When ZnHg₂Be₃Te₆ (space group P3m1) is calculated with PET-MAD-S 1.6 (machine-learned potential), the C44 is 21.18 GPa.